Computed values

crystal & symmetry & system & functional & theoretical bandgap [eV] \\
\hline
IrPdSi$_2$ & P2$_1$/m, monoclinic & (010) facet, 5.3 Å film & LDA & 0.00 \\